We ran r²SCAN on Sr$_3$Ru$_2$O$_9$ (P$\bar{1}$) and found that its net spin moment is 0.14 μ_B/atom.